CmCoH$_6$ (R$\bar{3}$m); r2SCAN; average QTAIM charge on Cm 1.95 e; average partial charge on cobalt by Bader partitioning 0.33 e; average partial charge on hydrogen by Bader partitioning -0.38 e
Mg$_3$NiIr$_2$In$_3$ intermetallic (P$\bar{6}$2m); r2SCAN; average partial charge on magnesium by Bader partitioning 1.60 e; average partial charge on nickel by Bader partitioning -0.82 e; average partial charge on iridium by Bader partitioning -2.02 e; average partial charge on indium by Bader partitioning 0.02 e
SrPd$_3$Ag$_2$ intermetallic (P6/mmm); r2SCAN; average partial charge on strontium by Bader partitioning 1.46 e; average partial charge on palladium by Bader partitioning -0.40 e; average partial charge on silver by Bader partitioning -0.14 e
C$_{12}$H$_{14}$CoLiN$_{10}$O$_2$ (C2/c); r2SCAN+rVV10; average partial charge on lithium by Bader partitioning 0.90 e; average partial charge on cobalt by Bader partitioning 1.01 e; average partial charge on carbon by Bader partitioning 0.77 e; average partial charge on oxygen by Bader partitioning -1.30 e; average partial charge on nitrogen by Bader partitioning -1.43 e; average partial charge on hydrogen by Bader partitioning 0.41 e
PrPt$_4$B (praseodymium platinum boride) (P6/mmm); r2SCAN; average partial charge on praseodymium by Bader partitioning 1.78 e; average partial charge on platinum by Bader partitioning -0.52 e; average partial charge on boron by Bader partitioning 0.31 e
Y$_4$SbTeSe$_2$ (P2/m); r2SCAN+rVV10; average partial charge on yttrium by Bader partitioning 1.68 e; average partial charge on antimony by Bader partitioning -1.84 e; average partial charge on tellurium by Bader partitioning -1.48 e; average partial charge on selenium by Bader partitioning -1.70 e
Ta$_3$SBr$_6$Cl (P3m1); r2SCAN+rVV10; average partial charge on tantalum by Bader partitioning 1.61 e; average partial charge on sulfur by Bader partitioning -0.91 e; average partial charge on bromine by Bader partitioning -0.54 e; average partial charge on chlorine by Bader partitioning -0.70 e
Na$_2$C$_2$ (sodium carbide) (I4$_1$/acd); r2SCAN; average partial charge on sodium by Bader partitioning 0.85 e; average partial charge on carbon by Bader partitioning -0.85 e
η-carbide Ti$_3$NiAl$_2$C; r2SCAN; average partial charge on titanium by Bader partitioning 1.37 e; average partial charge on nickel by Bader partitioning -3.23 e; average partial charge on aluminum by Bader partitioning 0.66 e; average partial charge on carbon by Bader partitioning -2.20 e
CdZrF$_6$ (cadmium zirconium fluoride) (Fm$\bar{3}$m); r2SCAN; average partial charge on cadmium by Bader partitioning 1.59 e; average partial charge on zirconium by Bader partitioning 2.91 e; average partial charge on fluorine by Bader partitioning -0.75 e
TaCo2B2 (I4/mmm); r2SCAN; average partial charge on tantalum by Bader partitioning 1.72 e; average partial charge on cobalt by Bader partitioning -0.20 e; average partial charge on boron by Bader partitioning -0.66 e
La$_3$Ag$_4$Ga$_4$ intermetallic (Immm); r2SCAN; average partial charge on lanthanum by Bader partitioning 1.51 e; average partial charge on silver by Bader partitioning -0.67 e; average partial charge on gallium by Bader partitioning -0.46 e
Nb$_3$W$_2$Mo$_4$ intermetallic (P$\bar{3}$m1); r2SCAN; average partial charge on niobium by Bader partitioning 0.62 e; average partial charge on tungsten by Bader partitioning -0.39 e; average partial charge on molybdenum by Bader partitioning -0.27 e
MgNi$_3$Zn$_2$ intermetallic (P4/mmm); r2SCAN; average partial charge on magnesium by Bader partitioning 1.55 e; average partial charge on nickel by Bader partitioning -0.66 e; average partial charge on zinc by Bader partitioning 0.21 e
FrSnSbTe$_3$ (P2$_1$/m); r2SCAN+rVV10; average partial charge on francium by Bader partitioning 0.77 e; average partial charge on tin by Bader partitioning 0.50 e; average partial charge on antimony by Bader partitioning 0.71 e; average partial charge on tellurium by Bader partitioning -0.66 e
Sr$_5$Ag$_2$Ga$_2$ intermetallic (Cmce); r2SCAN; average partial charge on strontium by Bader partitioning 1.27 e; average partial charge on silver by Bader partitioning -1.52 e; average partial charge on gallium by Bader partitioning -1.66 e
EuAgScS$_3$ (europium silver scandium sulfide) (C2/m); r2SCAN; average partial charge on silver by Bader partitioning 0.36 e; average partial charge on europium by Bader partitioning 1.54 e; average partial charge on scandium by Bader partitioning 1.87 e; average partial charge on sulfur by Bader partitioning -1.26 e
La$_3$AsTe$_2$ (C2/m); r2SCAN+rVV10; average partial charge on lanthanum by Bader partitioning 1.55 e; average partial charge on arsenic by Bader partitioning -1.86 e; average partial charge on tellurium by Bader partitioning -1.40 e
LuRu$_3$B$_2$ (lutetium ruthenium boride) (P6/mmm); r2SCAN; average partial charge on lutetium by Bader partitioning 1.65 e; average partial charge on ruthenium by Bader partitioning -0.36 e; average partial charge on boron by Bader partitioning -0.28 e
Y6Ni2S (P21/c); r2SCAN; average partial charge on yttrium by Bader partitioning 1.14 e; average partial charge on nickel by Bader partitioning -2.54 e; average partial charge on sulfur by Bader partitioning -1.74 e
Ba$_3$Pd$_4$Bi$_2$ intermetallic (C2/m); r2SCAN+rVV10; average partial charge on barium by Bader partitioning 1.24 e; average partial charge on palladium by Bader partitioning -0.69 e; average partial charge on bismuth by Bader partitioning -0.48 e
KInAs (potassium indium arsenide) (C2/m); r2SCAN+rVV10; average partial charge on potassium by Bader partitioning 0.77 e; average partial charge on indium by Bader partitioning 0.42 e; average partial charge on arsenic by Bader partitioning -1.19 e
Mn$_3$Cl$_7$F (Cm); r2SCAN+U+rVV10; average partial charge on manganese by Bader partitioning 1.59 e; average partial charge on chlorine by Bader partitioning -0.57 e; average partial charge on fluorine by Bader partitioning -0.82 e
Rb$_4$N$_2$Br$_3$ (C2/c); r2SCAN+rVV10; average partial charge on rubidium by Bader partitioning 0.84 e; average partial charge on nitrogen by Bader partitioning -0.42 e; average partial charge on bromine by Bader partitioning -0.84 e